amorphous Si3N4, surface groups: 4.3 NH2/nm² + 4.3 NH/nm², reaction [C2H2N3]* + Ru(tmm)(CO)3 → [C2H2N3]Ru(tmm)(CO)2* + CO (Ru(tmm)(CO)3 = tricarbonyl(trimethylenemethane)ruthenium) at a full inhibitor layer of 1,2,4-triazole (bound by triazole + NH2* → C2H2N3* + NH3; 3.4 per nm²), less one molecule per cell,, 1.16 nm² cell, gas at 10 Pa
functional: transition-state theory on rev-vdW-DF2//r2SCAN+rVV10
remark: not checked against measurements; from a constrained structure, not a true saddle; its edge-sharing tetrahedra may be unusually reactive; one patch of a glass that a learned potential made; the separated products may be too high; the slab has a lower form; with estimated vibrations
common logarithm of the net per-site reaction rate in s⁻¹ at 150 °C, competition from other reactions ignored: -5.3
common logarithm of the net per-site reaction rate in s⁻¹ at 250 °C, competition from other reactions ignored: -4.3
common logarithm of the net per-site reaction rate in s⁻¹ at 350 °C, competition from other reactions ignored: -3.6

bare W(110), reaction Mo(NMe2)4 → C8H23MoN4* + H* (by C-H scission; Mo(NMe2)4 = tetrakis(dimethylamido)molybdenum) at a full inhibitor layer of (dimethylamino)trimethylsilane (bound by SiMe3(NMe2) → SiC5H14N* + ½ H2; 2.0 per nm²), 1.48 nm² cell, gas at 10 Pa
functional: transition-state theory on optB88-vdW//r2SCAN+rVV10
remark: not checked against measurements; a product has no bond to the surface, and might desorb; an unconfirmed saddle; with estimated vibrations
common logarithm of the net per-site reaction rate in s⁻¹ at 150 °C, competition from other reactions ignored: -15.5
common logarithm of the net per-site reaction rate in s⁻¹ at 250 °C, competition from other reactions ignored: -13.7
common logarithm of the net per-site reaction rate in s⁻¹ at 350 °C, competition from other reactions ignored: -12.5

hydroxylated monoclinic ZrO2(-111), with 4.5 bridging OH per nm², reaction [C5H7O2]* + MoCl5 → Cl* + [C5H7O2]MoCl4* at a full inhibitor layer of acetylacetone (enol) (bound by Hacac + OH* → C5H7O2* + H2O; 3.0 per nm²), less one molecule per cell,, 1.33 nm² cell, gas at 10 Pa
functional: transition-state theory on HSE06-D3(BJ)//r2SCAN+rVV10
remark: not checked against measurements; no saddle was found; other bonds change too; the product can fall back, so it assumes a further step that takes 1 s; the products lie above the transition state; the reference layer relaxed to a lower form; with estimated vibrations
common logarithm of the net per-site reaction rate in s⁻¹ at 250 °C, competition from other reactions ignored: -11.9
common logarithm of the net per-site reaction rate in s⁻¹ at 400 °C, competition from other reactions ignored: -12.3
common logarithm of the net per-site reaction rate in s⁻¹ at 550 °C, competition from other reactions ignored: -12.6

bare Ru(0001), reaction HfCl4 → HfCl3* + Cl* at a full inhibitor layer of HCOOH (bound by HCOOH → CHO2* + ½ H2; 7.6 per nm²), 1.57 nm² cell, gas at 10 Pa
functional: transition-state theory on optB88-vdW//r2SCAN+rVV10
remark: not checked against measurements; from a constrained structure, not a true saddle; the inhibitors move aside, over an unknown barrier; the product can fall back, so it assumes a further step that takes 1 s; with estimated vibrations
common logarithm of the net per-site reaction rate in s⁻¹ at 150 °C, competition from other reactions ignored: -9.7
common logarithm of the net per-site reaction rate in s⁻¹ at 250 °C, competition from other reactions ignored: -10.4
common logarithm of the net per-site reaction rate in s⁻¹ at 350 °C, competition from other reactions ignored: -10.8

SiOCH, modeled as methylated amorphous SiO2 with 2.8 Si-CH3 and 1.4 OH per nm², reaction O-H* + SiMe2(C2H4CF3)(NMe2) → O-SiMe2(C2H4CF3)* + HNMe2 (SiMe2(C2H4CF3)(NMe2) = (dimethylamino)dimethyl(3,3,3-trifluoropropyl)silane), 1.45 nm² cell, gas at 10 Pa
functional: transition-state theory on ωB97M-V//r2SCAN+rVV10
remark: r2SCAN+rVV10 missed its lab check on sticking probabilities; one patch of a glass that a learned potential made; the slab may have a lower form
common logarithm of the net per-site reaction rate in s⁻¹ at 150 °C, competition from other reactions ignored: 0.5
common logarithm of the net per-site reaction rate in s⁻¹ at 250 °C, competition from other reactions ignored: -0.2
common logarithm of the net per-site reaction rate in s⁻¹ at 350 °C, competition from other reactions ignored: -0.8
common logarithm of the net per-site reaction rate in s⁻¹ at 450 °C, competition from other reactions ignored: -1.1

amorphous TiO2 with 4.1 OH/nm², reaction [C4H9O3P]H* + MoCl5 → [C4H9O3P]MoCl4* + HCl at a full inhibitor layer of butylphosphonic acid (bound by BuPO3H2 + OH* → PC4H10O3* + H2O; 3.4 per nm²), 1.46 nm² cell, gas at 10 Pa
functional: transition-state theory on r2SCAN+rVV10
remark: not checked against measurements; from a constrained structure, not a true saddle; one patch of a glass that a learned potential made; the products lie above the transition state; with estimated vibrations
common logarithm of the net per-site reaction rate in s⁻¹ at 250 °C, competition from other reactions ignored: -1.5
common logarithm of the net per-site reaction rate in s⁻¹ at 400 °C, competition from other reactions ignored: -0.9
common logarithm of the net per-site reaction rate in s⁻¹ at 550 °C, competition from other reactions ignored: -0.7

TiN(100) (clean surface), reaction [C4H9O3P]H* + Hf(NMe2)4 → [C4H9O3P]Hf(NMe2)3* + HNMe2 (Hf(NMe2)4 = tetrakis(dimethylamido)hafnium) at a full inhibitor layer of butylphosphonic acid (bound by BuPO3H2 → PC4H10O3* + ½ H2; 5.6 per nm²), less one molecule per cell,, 1.78 nm² cell, gas at 10 Pa
functional: transition-state theory on rev-vdW-DF2//r2SCAN+rVV10
remark: not checked against measurements; an unconfirmed saddle; with estimated vibrations
common logarithm of the net per-site reaction rate in s⁻¹ at 150 °C, competition from other reactions ignored: -25.1
common logarithm of the net per-site reaction rate in s⁻¹ at 250 °C, competition from other reactions ignored: -21.7
common logarithm of the net per-site reaction rate in s⁻¹ at 350 °C, competition from other reactions ignored: -19.4

2×1-reconstructed Si(100) with both atoms of each dimer terminated by one Cl apiece, reaction Cl* + Si2H6 → H* + SiH2(SiH3)Cl, 1.18 nm² cell, gas at 10 Pa
functional: transition-state theory on ωB97M-V//r2SCAN+rVV10
remark: r2SCAN+rVV10 missed its lab check on sticking probabilities; a lower, reacted state exists
common logarithm of the net per-site reaction rate in s⁻¹ at 150 °C, competition from other reactions ignored: -15.1
common logarithm of the net per-site reaction rate in s⁻¹ at 250 °C, competition from other reactions ignored: -12.1
common logarithm of the net per-site reaction rate in s⁻¹ at 350 °C, competition from other reactions ignored: -10.0
common logarithm of the net per-site reaction rate in s⁻¹ at 450 °C, competition from other reactions ignored: -8.5

amorphous Al2O3 with 7.2 OH/nm², reaction O-H* + MoO2Cl2 → O-MoO2Cl* + HCl at a full inhibitor layer of bis(dimethylamino)dimethylsilane (bound by SiMe2(NMe2)2 + H* → SiC4H12N* + C2H7N; 1.8 per nm²), 1.11 nm² cell, gas at 10 Pa
functional: transition-state theory on optB88-vdW//r2SCAN+rVV10
remark: not checked against measurements; one patch of a glass that a learned potential made; the slab has a lower form; with estimated vibrations
common logarithm of the net per-site reaction rate in s⁻¹ at 250 °C, competition from other reactions ignored: 2.6
common logarithm of the net per-site reaction rate in s⁻¹ at 400 °C, competition from other reactions ignored: 2.2
common logarithm of the net per-site reaction rate in s⁻¹ at 550 °C, competition from other reactions ignored: 1.7

bare Cu(111), reaction [C5HF6O2]* + Hf(NMe2)4 → NMe2* + [C5HF6O2]Hf(NMe2)3* (Hf(NMe2)4 = tetrakis(dimethylamido)hafnium) at a full inhibitor layer of hexafluoroacetylacetone (enol) (bound by Hhfac → C5HO2F6* + ½ H2; 2.7 per nm²), 1.48 nm² cell, gas at 10 Pa
functional: transition-state theory on rev-vdW-DF2//r2SCAN+rVV10
remark: not checked against measurements; a surface atom is drawn up, over an unknown barrier; from a constrained structure, not a true saddle; the product can fall back, so it assumes a further step that takes 1 s; with estimated vibrations
common logarithm of the net per-site reaction rate in s⁻¹ at 150 °C, competition from other reactions ignored: -21.9
common logarithm of the net per-site reaction rate in s⁻¹ at 250 °C, competition from other reactions ignored: -21.2
common logarithm of the net per-site reaction rate in s⁻¹ at 350 °C, competition from other reactions ignored: -20.7

amorphous HfO2 with 6.7 OH per nm², reaction [C6H5S]* + HfCp(NMe2)3 → NMe2* + [C6H5S]Hf(C5H5)(NMe2)2 (HfCp(NMe2)3 = (cyclopentadienyl)tris(dimethylamido)hafnium) at a full inhibitor layer of benzenethiol (bound by PhSH + OH* → C6H5S* + H2O; 4.2 per nm²), less one molecule per cell,, 1.19 nm² cell, gas at 10 Pa
functional: transition-state theory on r2SCAN+rVV10
remark: not checked against measurements; from a constrained structure, not a true saddle; one patch of a glass that a learned potential made; with estimated vibrations
common logarithm of the net per-site reaction rate in s⁻¹ at 150 °C, competition from other reactions ignored: -16.7
common logarithm of the net per-site reaction rate in s⁻¹ at 250 °C, competition from other reactions ignored: -14.9
common logarithm of the net per-site reaction rate in s⁻¹ at 350 °C, competition from other reactions ignored: -13.7

native copper oxide modeled as Cu2O(100) with 5.6 bridging OH nm⁻², reaction HfCl4 → HfCl3* + Cl* at a full inhibitor layer of acetylacetone (enol) (bound by Hacac + OH* → C5H7O2* + H2O; 2.8 per nm²), 1.43 nm² cell, gas at 10 Pa
functional: transition-state theory on rev-vdW-DF2//r2SCAN+rVV10
remark: not checked against measurements; from a constrained structure, not a true saddle; in the adsorbed product the ligand only bridges to the surface; the product can fall back, so it assumes a further step that takes 1 s; the top may be a constrained point on the way into the layer; with estimated vibrations
common logarithm of the net per-site reaction rate in s⁻¹ at 150 °C, competition from other reactions ignored: -7.2
common logarithm of the net per-site reaction rate in s⁻¹ at 250 °C, competition from other reactions ignored: -8.2
common logarithm of the net per-site reaction rate in s⁻¹ at 350 °C, competition from other reactions ignored: -8.9

bare cobalt(0001), reaction MoOCl4 → MoOCl3* + Cl*, 0.84 nm² cell, gas at 10 Pa
functional: transition-state theory on optB88-vdW//r2SCAN+rVV10
remark: r2SCAN+rVV10 missed its lab check on sticking probabilities; a lower path may exist; its electronic state is in doubt; the adsorbed molecule has a nearly broken bond; the product can fall back, so it assumes a further step that takes 1 s; with estimated vibrations
common logarithm of the net per-site reaction rate in s⁻¹ at 150 °C, competition from other reactions ignored: 4.1
common logarithm of the net per-site reaction rate in s⁻¹ at 250 °C, competition from other reactions ignored: 3.7
common logarithm of the net per-site reaction rate in s⁻¹ at 350 °C, competition from other reactions ignored: 3.1
common logarithm of the net per-site reaction rate in s⁻¹ at 450 °C, competition from other reactions ignored: 2.6

bare molybdenum(110), reaction MoCl5 → MoCl4* + Cl* at a full inhibitor layer of hexanethiol (bound by HexSH → C6H13* + S* + ½ H2; 2.6 per nm²), 1.54 nm² cell, gas at 10 Pa
functional: transition-state theory on r2SCAN+rVV10
remark: not checked against measurements; an upper limit; other bonds change too; the adsorbed precursor is ionized, so this holds only at about one per cell; the inhibitors move aside, over an unknown barrier; with estimated vibrations
common logarithm of the net per-site reaction rate in s⁻¹ at 250 °C, competition from other reactions ignored: 4.1
common logarithm of the net per-site reaction rate in s⁻¹ at 400 °C, competition from other reactions ignored: 4.1
common logarithm of the net per-site reaction rate in s⁻¹ at 550 °C, competition from other reactions ignored: 3.9

wurtzite-type CoO(0001) surface with a bridging OH coverage of 5.7 nm⁻² (model of the native oxide of Co), reaction MoCl5 → MoCl4* + Cl* at a full inhibitor layer of aniline (bound by aniline + OH* → C6H6N* + H2O; 3.6 per nm²), 1.40 nm² cell, gas at 10 Pa
functional: transition-state theory on rev-vdW-DF2//r2SCAN+rVV10
remark: not checked against measurements; from a constrained structure, not a true saddle; its electronic state is in doubt; other bonds change too; the adsorbed precursor is ionized, so this holds only at about one per cell; the product can fall back, so it assumes a further step that takes 1 s; the rate leaves out the wait in a deeper state, so may be far too fast; the top may be a constrained point on the way into the layer; this method nearly closes the oxide's gap; with estimated vibrations
common logarithm of the net per-site reaction rate in s⁻¹ at 250 °C, competition from other reactions ignored: 4.1
common logarithm of the net per-site reaction rate in s⁻¹ at 400 °C, competition from other reactions ignored: 3.0
common logarithm of the net per-site reaction rate in s⁻¹ at 550 °C, competition from other reactions ignored: 0.0

bare TiC(100), reaction MoF6 → MoF4* + F* + F* (in which further bonds part too), 1.21 nm² cell, gas at 10 Pa
functional: transition-state theory on optB88-vdW//r2SCAN+rVV10
remark: r2SCAN+rVV10 missed its lab check on sticking probabilities; a lower path may exist; other bonds change too; the saddle covers only part of the step; the saddle may be that of another motion
common logarithm of the net per-site reaction rate in s⁻¹ at 150 °C, competition from other reactions ignored: 4.2
common logarithm of the net per-site reaction rate in s⁻¹ at 250 °C, competition from other reactions ignored: 4.2
common logarithm of the net per-site reaction rate in s⁻¹ at 350 °C, competition from other reactions ignored: 4.2
common logarithm of the net per-site reaction rate in s⁻¹ at 450 °C, competition from other reactions ignored: 4.1